First-principles data

EAM (force field) predicts that Al2Mo5 in R-3m has a minimum optical phonon frequency ω_min at the Γ point (imaginary modes negative) of 147.5 1/cm.
PET-OMat-S (machine-learned potential) gives Hg3Mg4S6Se in R3m, #160 a minimum optical phonon frequency ω_min at the Γ point (imaginary modes negative) of 18.39 1/cm.
SevenNet-l3i5 (machine-learned potential) predicts that CaPbMo2O8 in I-4 has a minimum optical phonon frequency ω_min at the Γ point (imaginary modes negative) of 70.94 1/cm.
PET-OMat-S (machine-learned potential) predicts that CrFe2Ru intermetallic in I-4m2, #119 has a minimum optical phonon frequency ω_min at the Γ point (imaginary modes negative) of 167.7 1/cm.
rVV10 predicts that C28H30O2S2 in P-1, #2 (under an applied pressure of 1 GPa) has a minimum optical phonon frequency ω_min at the Γ point (imaginary modes negative) of 43.67 1/cm.
rVV10 gives C15Bi2O15W3 in P-1, #2 (under an applied pressure of 2 GPa) (remark: doubtful: the cell isn't fully relaxed) a minimum optical phonon frequency ω_min at the Γ point (imaginary modes negative) of 18.20 1/cm.
PBEsol predicts that thortveitite-type indium disilicate (+1% axial strain in the [001] direction) has a minimum optical phonon frequency ω_min at the Γ point (imaginary modes negative) of 106.9 1/cm, an average electronic part of the relative permittivity of 3.470 and a mean long-wavelength refractive index of 1.863.
PET-OMAD-S (machine-learned potential) gives Be2SnPbBi4 intermetallic in I-4, #82 a minimum optical phonon frequency ω_min at the Γ point (imaginary modes negative) of 37.59 1/cm.
MACE-MPA-0 (machine-learned potential) gives platinum vanadium germanide (PtV2Ge4) in R-3m, #166 a minimum optical phonon frequency ω_min at the Γ point (imaginary modes negative) of 91.17 1/cm.
MACE-MPA-0 (machine-learned potential) predicts that MgPd2Ag intermetallic in F-43m, #216 has a minimum optical phonon frequency ω_min at the Γ point (imaginary modes negative) of 105.8 1/cm.
PBEsol predicts that H8Mn3P2O12 in P2_1/c, #14 (remark: not the ground state) has a minimum optical phonon frequency ω_min at the Γ point (imaginary modes negative) of 74.03 1/cm.
MACE-MPA-0 (machine-learned potential) gives Cd5SSeTe3 in R3m, #160 a minimum optical phonon frequency ω_min at the Γ point (imaginary modes negative) of 20.63 1/cm.
PET-OMAD-S+D3(BJ) (machine-learned potential) gives As2SSe2 in C2/m a minimum optical phonon frequency ω_min at the Γ point (imaginary modes negative) of 61.74 1/cm.
rVV10 gives C14H30Cl2N4O8 in P1 (at 3 GPa) a minimum optical phonon frequency ω_min at the Γ point (imaginary modes negative) of 40.88 1/cm.
MACE-MPA-0 (machine-learned potential) gives sodium palladium nickel hydride (Na2PdNiH6) in P-3m1, #164 a minimum optical phonon frequency ω_min at the Γ point (imaginary modes negative) of 76.86 1/cm.
MACE-MPA-0 (machine-learned potential) predicts that Mn4GeC2As in P-6m2, #187 has a minimum optical phonon frequency ω_min at the Γ point (imaginary modes negative) of 48.31 1/cm.